Calculated properties

Formula; Case; Theory; Remark; Result
RuH2(PF3)2* dissociation to RuH(PF3)2* + H* at the (0001) surface of ruthenium; -; optB88-vdW//rev-vdW-DF2; "this method puts whole depositions too far uphill; a ligand is bound by another atom than usual; a bond is so stretched that an adsorbate may be little more than its pieces"; reaction energy for separately adsorbed reactants and products -0.01 eV
bimolecular surface reaction of MoOCl4 and AlH2 adsorbates to MoOCl3 and AlH2Cl adsorbates on the (110) face of molybdenum; -; r2SCAN+rVV10//rev-vdW-DF2; this method puts whole depositions too far uphill; reaction energy for separately adsorbed reactants and products -0.90 eV
dried amorphous SiO2, with strained, exposed Si and 1.4 free OH per nm²; "reaction MoO2Cl2 → MoO2Cl2* (in which the surface's O-Si bond parts) at a full inhibitor layer of (dimethylamino)trimethylsilane (bound by SiMe3(NMe2) → SiC3H9* + C2H6N*; 0.7 per nm²), 1.45 nm² cell"; r2SCAN+rVV10; "not checked against measurements; one patch of a glass that a learned potential made; the slab has a lower form"; reaction energy to the adsorbed products, relative to the separated reactants -1.71 eV